Q: What does rev-vdW-DF2 give for an adlayer of atomic O on Ru(10-15) (1.35 nm² cell)?
A: The work function (0.7 per nm²) is 5.07 eV, the mean Bader charge per adsorbate (0.7 per nm²) is -0.82 e, the work function (3.0 per nm²) is 5.48 eV, the mean Bader charge per adsorbate (3.0 per nm²) is -0.84 e, the work function (5.9 per nm²) is 5.76 eV and the mean Bader charge per adsorbate (5.9 per nm²) is -0.83 e.

Q: What does RPBE on rescaled r²SCAN geometries give for a substrate-free layer, 0.89 nm thick, parallel to the (111) plane of cubic Ir in Fm-3m (4 atomic layers) (remark: this method missed its lab check on elements' work functions)?
A: The work function is 5.38 eV.

Q: What does rev-vdW-DF2 give for Si adatom layer on the (110) face of molybdenum (1.12 nm² cell)?
A: The work function (8.0 per nm²) is 5.05 eV, the mean Bader charge per adsorbate (8.0 per nm²) is -0.18 e, the work function (10.7 per nm²) is 5.19 eV, the mean Bader charge per adsorbate (10.7 per nm²) is -0.15 e, the work function (14.3 per nm²) is 4.97 eV and the mean Bader charge per adsorbate (14.3 per nm²) is -0.12 e.

Task: estimate the DFT-r2SCAN result for an isolated [100] nanowire with a diameter of 0.61 nm, made of cubic Cu in Fm-3m (9 atoms per repeat) (remark: this method missed its lab check on elements' work functions).
Answer: work function 4.26 eV

Task: estimate the r²SCAN+rVV10 result for H-covered W(110) at a coverage of 10.6 H atoms/nm², starting from the clean surface (0.85 nm² cell) (remark: this method missed its lab check on level shifts).
Answer: work function 4.58 eV and change in work function from the unmodified surface -0.36 eV

Task: estimate the r²SCAN+rVV10 result for pseudomorphic Ni/Al(111) (1 monolayer).
Answer: work function 4.52 eV, shortest distance from the first layer to substrate Al 2.37 Å, magnitude of the top layer's Hirshfeld spin moment per atom 0.00 μB and top layer's d-band centre relative to the Fermi level -1.32 eV